First-principles data

According to PBEsol, RhCu5(10-10) surface in R32 (5.1 Å film) has a γ_surf of 2.06 J/m^2.
According to PBEsol, Sr2Ag2PBi(11-20) surface in P3m1 (6.9 Å film) has a γ_surf of 0.62 J/m^2.